Compound & Symmetry & Case & observed & Theory & Remark & Heat of formation [eV/atom] \\
\hline
monoclinic TaHfSi$_{3}$Ge & Cm & - & - & r2SCAN & - & -0.34 \\
rhombohedral NiPdSi$_{4}$ & R$\bar{3}$m & - & - & PBE & - & -0.25 \\
antiperovskite CdCNi$_{3}$ & Pm$\bar{3}$m & - & - & LDA & - & -0.05 \\
monoclinic Sn$_{3}$S$_{2}$Se & C2/m & C2/m-type ordering & - & SevenNet-0 (machine-learned potential) & - & -0.42 \\
tetragonal SnHfS$_{4}$ & P$\bar{4}$m2 & - & - & PBE & doubtful: it includes the strain energy of another functional's geometry & -0.74 \\
tetragonal Zr$_{2}$NbSiO$_{8}$ & I$\bar{4}$ & - & - & PBE & doubtful: it includes the strain energy of another functional's geometry & -2.91 \\
trigonal ScGe$_{2}$SbTe$_{5}$ & P3m1 & - & - & r2SCAN & doubtful: it includes the strain energy of another functional's geometry & -0.43 \\
TaNbC2 & P-6m2 & - & - & PBEsol & - & -0.23 \\
Mg2SiO4 & I4/mmm & - & Mg2SiO4 (Pnma): formation enthalpy -2174 kJ/mol (298 K) & RPBE & doubtful: it includes the strain energy of another functional's geometry & -2.20 \\
tetragonal NaSbO$_{3}$ & P4/mbm & - & - & r2SCAN & doubtful: it includes the strain energy of another functional's geometry & -1.78 \\
rhombohedral Ga$_{7}$AsSb$_{6}$ & R3m & - & - & r2SCAN+SOC & doubtful: it includes the strain energy of another functional's geometry & -0.25 \\
trigonal Nb$_{3}$Ta$_{2}$CN$_{4}$ & P3m1 & - & - & r2SCAN & doubtful: it includes the strain energy of another functional's geometry & -1.17 \\
orthorhombic HfOHCl & Pmm2 & - & - & PBE & - & -1.10 \\
orthorhombic Mo$_{3}$TaS$_{8}$ & Pmm2 & - & - & LDA & doubtful: it includes the strain energy of another functional's geometry & -1.12 \\
cubic HgCs$_{2}$Te & Fm$\bar{3}$m & - & - & r2SCAN & - & -0.93 \\
SrZrO3 & P4/mbm & - & SrZrO3 (Pnma): formation enthalpy -1767.3 kJ/mol (298 K) & LDA & doubtful: it includes the strain energy of another functional's geometry & -3.65 \\
T2-Al$_{2}$MgC$_{2}$ & - & - & - & PBE & - & -0.12 \\
orthorhombic Pb$_{2}$AsTaO$_{6}$ & Pmm2 & - & - & PBEsol & - & -1.75 \\
tetragonal CrHfN$_{2}$ & P4/mmm & - & - & PBE & - & -1.11 \\
tetragonal ScGa$_{2}$InN$_{4}$ & P$\bar{4}$2m & - & - & SevenNet-0 (machine-learned potential) & - & -0.61 \\
orthorhombic HfSnSi$_{2}$Se$_{8}$ & Pmmm & - & - & SevenNet-0 (machine-learned potential) & doubtful: it relaxed to a cell whose proportions differ from the given one's by over 8% & -0.34 \\
CdGeI$_{4}$ & - & freestanding sheet & - & PW91 & doubtful: it includes the strain energy of another functional's geometry & -0.59 \\
rhombohedral PdNiCoWSi$_{8}$ & R3m & - & - & r2SCAN+rVV10 & - & -0.19 \\
NbWS4 & P-6m2 & - & - & vdW-DF-cx & doubtful: it includes the strain energy of another functional's geometry & -1.18 \\